DFT results

r2SCAN meta-GGA predicts that LuIr2Be3 (P6/mmm) has a shear modulus of 60 GPa and a Young's modulus E of 161 GPa. HSE06 hybrid DFT gives LiScPdSn (F-43m) a theoretical direct band gap of 1.18 eV and a ρ of 6.75 g/cm^3. r2SCAN+rVV10 predicts that ordered Hf0.5Ti0.5NCl (Pmm2) has an E_f of -2.0 eV atom⁻¹. r2SCAN meta-GGA gives Ir2P3H9 (R32) a volume per atom of 11 A^3/atom. r2SCAN meta-GGA gives TiNbCr4 (F-43m) a net magnetization of 0.0 Bohr magnetons per atom. r2SCAN meta-GGA gives SrLaFe2O6 (C2) an E_f of -2.5 eV atom⁻¹. r2SCAN+U+rVV10 gives RbWBr6 (C2/c) (remark: the magnetic order is undecided) a largest atom-resolved magnetic moment of 0.77 μ_B, a saturation magnetization of 0.05 T and an energy of the lowest non-ferromagnetic order relative to the ferromagnetic state of 0.0 meV per magnetic atom. r2SCAN meta-GGA gives BaAl2Te4 (P4/nbm) a ρ of 4.62 g/cm^3, a signed distance to the hull of all other phases (positive above) of -71 meV per atom and a cohesive energy (E_coh) of 3.70 eV atom⁻¹. r2SCAN meta-GGA gives ScMg5Cu3 (C222) a signed distance to the hull of all other phases (positive above) of 28 meV per atom and a D(E_F) of 0.45 per eV per atom. r2SCAN meta-GGA gives HfTaN2 (R-3m) an E_f of -1.4 eV atom⁻¹. DFT (PBEsol) gives ThCr2Si2-type LaNi2As2 an E_f of -0.9 eV atom⁻¹. r2SCAN meta-GGA gives La13Mn2Ag4 (Immm) an E_f of 0.0 eV atom⁻¹.